Simulation summary

beta-Ga$_{2}$O$_{3}$ [C2/m, #12], $\mathrm{N_{O}}$-$\mathrm{Ti_{Ga}}$ complex, charge 0, at a 3-fold site of O and a 6-fold site of Ga, Cs symmetry, local vibrational mode: the only one, mainly a stretch of Ti-N by r2SCAN (remark: its lab check passed, but had no case like this) → isotopic shift in harmonic frequency on replacing the defect's ¹⁴N with ¹⁵N -24.8 1/cm, isotope shift of the harmonic wavenumber for ⁴⁶Ti in place of ⁴⁸Ti at a Ti 1.79 Å from the defect's N 1.8 1/cm